First-principles data

CdI2-type MgI2 [P-3m1]
functional: PBE+D3(BJ)
G_H: 10.56 GPa
VRH Young's modulus: 26.41 GPa
elastic stiffness c11: 49.46 GPa
elastic stiffness c12: 13.80 GPa
elastic stiffness c13: 6.28 GPa

Al4P3As [Pm], +0.75% biaxial strain in the (100) plane
functional: GGA-PBEsol
remark: doubtful
reciprocal of the direction-averaged inverse hole effective mass: 0.326 mₑ